When DyZn2 (Imma) is calculated with r2SCAN meta-GGA, the shear modulus is 43.8 GPa, the modulus of elasticity is 110 GPa, the Poisson ratio is 0.25, the mass per unit volume is 8.32 g/cm^3, the bulk modulus is 73.6 GPa and the Ranganathan–Ostoja-Starzewski anisotropy index is 0.26.
We ran r2SCAN meta-GGA on FeSc2 (C2/m) and found that its mean atoms-in-molecules (AIM) basin volume for Sc is 16.1 Å3 and its mean atoms-in-molecules (AIM) basin volume for Fe is 28.4 Å3.
When InIr2NiZn2Zr3 (Amm2) is calculated with r2SCAN meta-GGA, the imaginary part of the interband dielectric function at 0.5 eV is 118, the imaginary part of the interband dielectric function at 0.75 eV is 58, the imaginary part of the interband dielectric function at 1 eV is 29, the imaginary part of the interband dielectric function at 1.25 eV is 18, the imaginary part of the interband dielectric function at 1.5 eV is 21 and the imaginary part of the interband dielectric function at 2 eV is 24.
We ran r²SCAN+rVV10 on K2PbPuTe4 (P2/m) and found that its mean Bader charge on potassium atoms is 0.79 e, its mean Bader charge on lead atoms is 0.79 e, its mean Bader charge on plutonium atoms is 1.65 e and its mean Bader charge on tellurium atoms is -1.01 e.
We ran r2SCAN meta-GGA on In5PtY3 (P-62m) and found that its formation energy is -0.79 eV atom⁻¹.
We ran r2SCAN meta-GGA on Ga3Nb10Sn3 (Fmm2) and found that its mean Bader charge on niobium atoms is 0.58 e, its mean Bader charge on gallium atoms is -0.91 e and its mean Bader charge on tin atoms is -1.01 e.
We ran r²SCAN+U on Li5NiO8Si2 (C2) and found that its hole mass along the b-axis is 4.9 m_0, its hole effective mass along a direction 11° from [10−1] is 6.7 m_0 and its hole effective mass along a direction 2° from [101] is 33 m_0.
We ran r²SCAN+rVV10 on MgS4Y8 (I4/m) and found that its CIE 1976 lightness is 71, its redness (a*) is 1, its CIELAB b* (+ yellow, − blue) is 4 and its C* (CIELAB color) is 4.
When LiNi2P2 (I4/mmm) is calculated with r2SCAN meta-GGA, the mean Bader charge on lithium atoms is 0.89 e, the mean Bader charge on nickel atoms is 0.08 e and the mean Bader charge on phosphorus atoms is -0.52 e.
We ran r2SCAN meta-GGA on BaPt3P3 (Pm-3n) and found that its electric field gradient (EFG) V_zz at barium nuclei is 0.00 ×10²¹ V/m², its electric field gradient (EFG) V_zz at phosphorus nuclei is 1.54 ×10²¹ V/m² and its EFG asymmetry parameter η at the P site is 0.00.
We ran r²SCAN+rVV10 on CeCsHgTe3 (Cmcm) and found that its electric field gradient (EFG) V_zz at cesium nuclei is 1.89 ×10²¹ V/m², its EFG asymmetry parameter η at the Cs site is 0.38, its Cs quadrupolar coupling constant C_Q (absolute value) is 0.157 MHz and its highest Cs NQR frequency is 0.033 MHz.
We ran r2SCAN meta-GGA on IrLa2Rh (P2_1/m) and found that its electric field gradient (EFG) V_zz at rhodium nuclei is 6.47 ×10²¹ V/m² and its EFG asymmetry parameter η at the Rh site is 0.12.
When KCo(SO4)2 (P-1) is calculated with r²SCAN+U shifted to the HSE06 gap, the RI at 589 nm (vibration direction 54° from a) is 1.77, the index of refraction at 44° to the b-axis for a wavelength of 589 nm is 1.87 and the RI at 589 nm (vibration direction 37° from a) is 2.10.
We ran r2SCAN meta-GGA on RuS8Ti4 (C2/m) and found that its mean atoms-in-molecules (AIM) basin volume for Ti is 8.9 Å3, its mean atoms-in-molecules (AIM) basin volume for Ru is 14.0 Å3 and its mean atoms-in-molecules (AIM) basin volume for S is 22.3 Å3.
When O6PtRh2Zn (Cmmm) is calculated with r2SCAN meta-GGA, the mass per unit volume is 8.46 g/cm^3.
We ran r2SCAN meta-GGA on La2N3Zn2 (C2/m) and found that its plasma frequency is 2.85 eV, its r.m.s. Fermi speed is 5.64 ×10⁵ m/s, its ρ_0λ product is 35.0 ×10⁻¹⁶ Ω m², its smallest intraband plasma frequency is 1.43 eV, its largest principal value of ω_p is 4.44 eV and its resistivity–mean free path product along the best axis is 14.6 ×10⁻¹⁶ Ω m².
We ran r²SCAN+U+rVV10 on C2FeO6 (P-3) and found that its theoretical band-gap energy is 0.00 eV.
When AlF8HgLi2 (Cmmm) is calculated with r2SCAN meta-GGA, the theoretical band-gap energy is 0.62 eV.
When GaIn2La9 (P4/mmm) is calculated with r2SCAN meta-GGA, the mean atoms-in-molecules (AIM) basin volume for La is 29.6 Å3, the mean atoms-in-molecules (AIM) basin volume for In is 40.5 Å3 and the mean atoms-in-molecules (AIM) basin volume for Ga is 35.5 Å3.
When Ca2La3Sb3 (P6_3/mcm) is calculated with r²SCAN+rVV10, the mean Bader charge on calcium atoms is 1.30 e, the mean Bader charge on lanthanum atoms is 1.15 e and the mean Bader charge on antimony atoms is -1.92 e.
When RbNiIO6 (P312) is calculated with r2SCAN meta-GGA, the mean Bader charge on rubidium atoms is 0.92 e, the mean Bader charge on nickel atoms is 1.57 e, the mean Bader charge on iodine atoms is 3.57 e and the mean Bader charge on oxygen atoms is -1.01 e.
We ran r²SCAN+rVV10 on CsAgCmSe3 (Cmcm) and found that its band center ε_5f − E_F of occupied Cm states is -2.55 eV, its occupation n_4p per Se atom is 4.7 and its occupied Se 4p band center relative to the Fermi level is -1.79 eV.
We ran r²SCAN+rVV10 on C7H7ClCuNO2 (P2_1/c) and found that its bulk modulus B is 19 GPa.
We ran r2SCAN meta-GGA on AuLa2Pt (P2_1/m) and found that its formation energy is -1.09 eV atom⁻¹.